DFT results

polar o-phase (Pca21) HfO₂ (001) film with 6 layers of metal ions and vacuum on both sides, polar axis c, 1×2 cell, with 1 × (O²⁻ added on the positive face and O²⁻ taken off on the negative face) per 52 Å² cell; r2SCAN+rVV10 (remark: not checked against measurements); interlayer relaxation between cation layers 1 and 2 relative to the bulk (numbered from the positive polar surface): 1.3 %; interlayer relaxation between cation layers 2 and 3 relative to the bulk (numbered from the positive polar surface): -1.5 %; interlayer relaxation between cation layers 3 and 4 relative to the bulk (numbered from the positive polar surface): -1.0 %; interlayer relaxation between cation layers 4 and 5 relative to the bulk (numbered from the positive polar surface): 0.3 %; interlayer relaxation between cation layers 5 and 6 relative to the bulk (numbered from the positive polar surface): 7.1 %
substrate-free ZrO₂ film 5 cation layers thick, cut parallel to the (-111) plane of the monoclinic P21/c crystal, with 2 H2O taken up on each face per 44 Å² cell; r2SCAN+rVV10 (remark: not checked against measurements); interlayer relaxation between cation layers 1 and 2 relative to the bulk (numbered from the surface, averaged over both faces): 0.2 %; interlayer relaxation between cation layers 2 and 3 relative to the bulk (numbered from the surface, averaged over both faces): 0.4 %
t-Hf₀.₅Zr₀.₅O₂ (101) slab in vacuum (P42/nmc, 5 cation layers), indexed on a 3.6 × 3.6 × 5.2 Å cell, Hf and Zr in alternate planes, with 1 NH3 taken up on each face per 45 Å² cell; r2SCAN+rVV10 (remark: not checked against measurements; it may have no barrier to the lower form; sensitive to the arrangement of H; only metastable); percent change in the distance between cation planes 1 and 2 with respect to the bulk (counting from the side with the higher vacuum level): -0.7 %; percent change in the distance between cation planes 2 and 3 with respect to the bulk (counting from the side with the higher vacuum level): 0.1 %; percent change in the distance between cation planes 3 and 4 with respect to the bulk (counting from the side with the higher vacuum level): -0.2 %; percent change in the distance between cation planes 4 and 5 with respect to the bulk (counting from the side with the higher vacuum level): -0.7 %